Calculated properties

Cr2Mn6Cu3Al8Si10 [I4/mmm, #139] was studied in r²SCAN, where its shear modulus equals 131 GPa and its modulus of elasticity equals 317 GPa.
Within r2SCAN+rVV10, C2H2B3N3 [R3m, #160] is found to have a shear modulus of 90 GPa and a modulus of elasticity of 219 GPa.
Within r²SCAN, Ca2PtZn2P3 [P63/mmc, #194] is found to have a shear modulus of 44 GPa and a modulus of elasticity of 113 GPa.
In4Te2S [P21212, #18] was studied in r2SCAN+rVV10, where its shear modulus equals 18 GPa and its modulus of elasticity equals 45 GPa.
Ti2Pt9Sn [P4/mmm, #123] was studied in PBEsol, where its shear modulus equals 94 GPa and its modulus of elasticity equals 251 GPa.
TeS2O8 [C2/c, #15] was studied in r2SCAN+rVV10, where its shear modulus equals 11 GPa and its modulus of elasticity equals 27 GPa.
Within r²SCAN, Bi5Ir2O12 [C2/m, #12] is found to have a shear modulus of 48 GPa and a modulus of elasticity of 128 GPa.
BeAl2GeN4 [Pmn21] was studied in r²SCAN, where its shear modulus equals 139 GPa and its modulus of elasticity equals 340 GPa.
Within r²SCAN, SrBi6S4 [R-3m, #166] is found to have a shear modulus of 15 GPa and a modulus of elasticity of 39 GPa.
In4As3Se [I-42m, #121] was studied in r2SCAN+rVV10, where its shear modulus equals 12 GPa and its modulus of elasticity equals 32 GPa.
Within r²SCAN, Ni2PdSn4 [R-3m] is found to have a shear modulus of 49 GPa and a modulus of elasticity of 129 GPa.
Ca4CrIrV2O12 [P-1, #2] was studied in r2SCAN+U, where its shear modulus equals 95 GPa and its modulus of elasticity equals 245 GPa.
Within r2SCAN+rVV10, RhIrSe3 [R32] is found to have a shear modulus of 70 GPa and a modulus of elasticity of 181 GPa.
TlAlSiO4 [Pnma] was studied in r²SCAN, where its shear modulus equals 34 GPa and its modulus of elasticity equals 86 GPa.
Within r²SCAN, SrAg2SiSe4 [I222, #23] is found to have a shear modulus of 16 GPa and a modulus of elasticity of 42 GPa.
Within r²SCAN, Tl2GeTa2O4(BO4)(AsO4) [P212121, #19] is found to have a shear modulus of 55 GPa and a modulus of elasticity of 143 GPa.
Within r²SCAN, TiNi11Be8 [P4/mmm, #123] is found to have a shear modulus of 114 GPa and a modulus of elasticity of 287 GPa.
Within r²SCAN, Lu5Ir3 [P63/mcm, #193] is found to have a shear modulus of 36 GPa and a modulus of elasticity of 98 GPa.
Zr4O5F [P-42m, #111] was studied in r²SCAN, where its shear modulus equals 104 GPa and its modulus of elasticity equals 270 GPa.
Within r²SCAN, Y4Al2O [I4/mmm, #139] is found to have a shear modulus of 41 GPa and a modulus of elasticity of 104 GPa.
Within r2SCAN+U, PtVO4 [Pc] is found to have a shear modulus of 108 GPa and a modulus of elasticity of 282 GPa.
Within r2SCAN+U, beta-MgMoO4 is found to have a shear modulus of 34 GPa and a modulus of elasticity of 91 GPa.
Within r²SCAN, ZnGa2SnN4 [Pmn21, #31] is found to have a shear modulus of 90 GPa and a modulus of elasticity of 229 GPa.
Within r2SCAN+rVV10, Cu3TaTe3S [R3m, #160] is found to have a shear modulus of 26 GPa and a modulus of elasticity of 65 GPa.
MnPtBe [I4mm, #107] was studied in r²SCAN, where its shear modulus equals 71 GPa and its modulus of elasticity equals 183 GPa.
Within r²SCAN, MnFeGe2 [P21, #4] is found to have a shear modulus of 51 GPa and a modulus of elasticity of 130 GPa.
Within r²SCAN, TlAgPa2N4 [P-3m1, #164] is found to have a shear modulus of 39 GPa and a modulus of elasticity of 105 GPa.
2H-SnS2 [P-3m1, #164] was studied in r2SCAN+rVV10, where its shear modulus equals 23 GPa and its modulus of elasticity equals 56 GPa.
Sc6Si10O29 [C2, #5] was studied in r²SCAN, where its shear modulus equals 69 GPa and its modulus of elasticity equals 177 GPa.
Within r²SCAN, Mg3GaN [Pm-3m] is found to have a shear modulus of 59 GPa and a modulus of elasticity of 142 GPa.
Rb4Mg3Hg3Te8 [C2] was studied in r2SCAN+rVV10, where its shear modulus equals 9 GPa and its modulus of elasticity equals 23 GPa.
TiFeB [P-62m, #189] was studied in r²SCAN, where its shear modulus equals 198.9 GPa and its modulus of elasticity equals 474 GPa.